DFT results

Formula & Case & Method & Remark & Result \\
\hline
slab model of the monoclinic HfO2 (-101) surface (P21/c, free-standing, 8 cation layers) & with 1 HCl taken up on each face per 35 Å² cell & r2SCAN+rVV10 & not checked against measurements; sensitive to the arrangement of H; the k-mesh can miss a band edge & E_ea relative to the bulk conduction-band edge (mean of both sides) 3.58 eV \\
freestanding (100)-oriented antipolar Pbca Hf0.5Zr0.5O2 thin film with a thickness of 6 cation layers & indexed on a 10.0 × 5.2 × 5.1 Å cell, Hf and Zr in alternate planes, with 1 × (O replaced by NH) on each face per 27 Å² cell & HSE06 on r2SCAN+rVV10 geometries & not checked against measurements; sensitive to the arrangement of H; the k-mesh can miss a band edge & E_ea relative to the bulk conduction-band edge (mean of both sides) 2.12 eV \\
a free-standing (110) film of 4 cation layers cut from rutile (P42/mnm) TiO2 & 2×1 cell, with 2 × (O replaced by NH) on each face per 38 Å² cell & one-shot HSE06 on r2SCAN+rVV10 orbitals and geometries & not checked against measurements; sensitive to the arrangement of H; one-shot gaps come out too wide in this compound; the k-mesh can miss a band edge & electron affinity averaged over both surfaces 2.73 eV; computed energy band gap (counting any surface states) 3.7 eV \\
slab model of the monoclinic ZrO2 (100) surface (P21/c, free-standing, 6 cation layers) & bare & r2SCAN+rVV10 & not checked against measurements; the k-mesh can miss a band edge & E_ea relative to the bulk conduction-band edge (mean of both sides) 3.64 eV \\
8-cation-layer free-standing (100) slab of NaCl-type MgO (Fm-3m) & 2×2 cell, with 2 × (O replaced by NH) on each face per 35 Å² cell & one-shot HSE06 on r2SCAN+rVV10 orbitals and geometries & not checked against measurements; sensitive to the arrangement of H; the k-mesh can miss a band edge & E_ea relative to the bulk conduction-band edge (mean of both sides) -0.61 eV \\
free-standing α-PbO2-type (Pbcn) SnO2(001) slab with 4 cation layers & indexed on a 4.7 × 5.7 × 5.2 Å cell, bare & r2SCAN+rVV10 & not checked against measurements; it may have no barrier to the lower form; only metastable; the k-mesh can miss a band edge & electron affinity from the bulk band edge for the surface with the higher vacuum level 6.39 eV; depth of the bulk conduction band minimum below vacuum on the lower-vacuum-level side 6.20 eV \\